Simulation summary

With r²SCAN, we obtain for orthorhombic Np<sub>3</sub>ZrP<sub>4</sub> [Cmmm, #65] a main component V<sub>zz</sub> of the EFG tensor at Zr of 1.75 ×10²¹ V/m², an electric field gradient asymmetry η at the zirconium nucleus of 0.80, a size of the Zr NMR quadrupolar coupling C<sub>Q</sub> of 7.44 MHz and a highest-frequency Zr NQR line of 2.03 MHz.